According to r2SCAN, CrMnSb2 (P-3m1) has a bulk modulus of 66 GPa.

According to PBEsol, CCrGeV (P-3m1) has a bulk modulus of 210 GPa.

According to r2SCAN, La2Zn17 (R-3m) has a bulk modulus of 88 GPa.

At the r²SCAN+U level, MnGeO3 (C2/c) shows a bulk modulus of 116 GPa.

According to r2SCAN, Ti3InB (Pm-3m) has a bulk modulus of 131 GPa.

According to r²SCAN+rVV10, CsCuO (Cmcm) has a bulk modulus of 24 GPa.

According to r2SCAN, Er2Rh9B6 (P6/mmm) has a bulk modulus of 222 GPa.

At the r²SCAN+U level, B$_{16}$Ni$_{7}$O$_{32}$Sn (C2) shows a bulk modulus of 186 GPa.

According to r²SCAN+D4, NY$_{2}$ (R-3m) has a bulk modulus of 81 GPa.

At the r2SCAN level, rock-salt BiSc shows a bulk modulus of 64 GPa.

At the r2SCAN level, Ga3VO7 (R3m) shows a bulk modulus of 153 GPa.

According to r²SCAN+rVV10, Al$_{3}$Cu$_{2}$Sr (P6/mmm) has a bulk modulus of 85 GPa.

According to r²SCAN+U, Cr$_{2}$O$_{11}$Te$_{4}$ (P2$_{1}$/c) has a bulk modulus of 59 GPa.

At the PBEsol level, NScTi$_{2}$ (Cmmm) shows a bulk modulus of 125 GPa.

According to r2SCAN, Na2MnSe2 (Ibam) has a bulk modulus of 30 GPa.

At the r²SCAN+rVV10 level, Hg$_{2}$Ir$_{2}$O$_{7}$ (Fd-3m) shows a bulk modulus of 198 GPa.

At the r²SCAN+rVV10 level, CdIn4Sb4Se (Cm) shows a bulk modulus of 46 GPa.

According to r2SCAN, Ga$_{2}$NTa$_{4}$ (Pbam) has a bulk modulus of 212 GPa.

According to r2SCAN, Cu$_{6}$In$_{6}$Sm (Immm) has a bulk modulus of 97 GPa.

According to r2SCAN, Ga$_{2}$Mg$_{4}$Nd (Cmmm) has a bulk modulus of 53 GPa.

According to r²SCAN+rVV10, In2SeS5 (P1) has a bulk modulus of 16 GPa.

At the r2SCAN level, Co$_{2}$GeMn (P4/mmm) shows a bulk modulus of 208 GPa.

According to r2SCAN, Pt$_{5}$Rh$_{4}$ (I4/mmm) has a bulk modulus of 244 GPa.

At the r²SCAN+rVV10 level, BGdSi (P-6m2) shows a bulk modulus of 134 GPa.

At the r2SCAN level, NaNd$_{4}$Se$_{5}$ (I4/m) shows a bulk modulus of 67 GPa.

According to r2SCAN, PRhSe (P2$_{1}$3) has a bulk modulus of 159 GPa.

According to r2SCAN, Fe$_{2}$O$_{16}$P$_{5}$ (P2/c) has a bulk modulus of 43 GPa.

At the r²SCAN+rVV10 level, Hf$_{3}$LiN$_{4}$ (I4/mmm) shows a bulk modulus of 247 GPa.

According to r2SCAN, beta-SeTi$_{2}$ has a bulk modulus of 136 GPa.

According to r2SCAN, Ag$_{2}$CdTh (Fm-3m) has a bulk modulus of 91 GPa.

Measurements on B2Hf (P6/mmm) find a bulk modulus of 210 GPa (298 K, derived from measured Young's and shear moduli; common value for TiB2, ZrB2 and B2Hf). According to r²SCAN+rVV10, AlB2-type B$_{2}$Hf has a bulk modulus of 260 GPa.

According to r2SCAN, Fe$_{3}$Hf (P6$_{3}$/mmc) has a bulk modulus of 159 GPa.